Fe$_3$Pd$_8$ in I4/mmm, No. 139
functional: r²SCAN
net magnetic moment: 1.10 μB per atom

LiLuS$_2$ in R-3m, No. 166
functional: r2SCAN+rVV10
formation energy: -2.11 eV per atom

ZrWSi(001) slab in Pnma, No. 62
functional: GGA-PBEsol
surface energy: 2.71 J/m²

Gd$_3$N$_2$Se in P-3m1, No. 164
functional: r²SCAN
remark: the magnetic order is undecided
largest atomic moment: 7.00 μB
magnetisation: 0.00 T
size of the spin polarisation at Fermi level: 0.00 %
lead of parallel spins over the best other order: -2 meV per magnetic atom

Pd13Al2 in P-1, (1-21) surface
functional: GGA-PBEsol
surface energy: 1.66 J/m²

CaBiScSe$_4$ in P2/m, No. 10
functional: r2SCAN+rVV10
shear modulus: 31 GPa
Young's modulus: 77 GPa

LaHfSbO$_6$(2-1-12) slab in P312, No. 149
functional: r²SCAN
surface energy: 1.13 J/m²

γ-bismuth pyrostannate
functional: r²SCAN
density: 8.50 g/cm³
energy above competing phases: 22 meV/atom
cohesive energy: 4.43 eV/atom

FeAl$_6$Ge$_2$ in P-62m, No. 189
functional: r²SCAN
remark: the magnetic order is undecided
largest atomic moment: 1.01 μB
magnetisation: 0.00 T
size of the spin polarisation at Fermi level: 0.00 %
lead of parallel spins over the best other order: -3 meV per magnetic atom

Sr$_3$CdO$_4$ in Pm-3m, No. 221
functional: HSE
remark: or more
least vertical distance from the electrons' band to the next, near its edge, in HSE06: 3 eV

tuite (TCP), (0001) face
functional: G0W0@r2SCAN, with the vacuum from r2SCAN
electron affinity by G0W0: -2.33 eV
ionisation energy by G0W0 at the most stable face: 6.58 eV

PtBe$_8$Sn$_3$Si$_4$As$_{16}$ in I-4, No. 82
functional: r²SCAN
density: 4.97 g/cm³
energy above competing phases: 84 meV/atom
cohesive energy: 3.66 eV/atom
states at Fermi level: 0.09 per eV per atom

tetraarsenic pentasulfide (As$_4$S$_5$) in P2$_1$/m, No. 11, Ca$_{\mathrm{i}}$ defect
functional: the study of a defect (r2SCAN+rVV10, against HSE06's band edges)
defect's formation energy in mid-gap, under the growth that favours it: 1.59 eV
interstitial's formation energy in mid-gap, from its element: -3.17 eV

ScPt$_6$Sb in P4/mmm, No. 123
functional: r2SCAN+rVV10
formation energy: -0.66 eV per atom

Y$_2$NICl$_2$ in C2/m, No. 12
functional: HSE
theoretical band gap: 2.86 eV

InGa$_2$N$_3$ in Cmc2$_1$, No. 36, neutral V$_{\mathrm{N}}$ defect
functional: r²SCAN
change of the net moment by a vacancy: 0.00 μB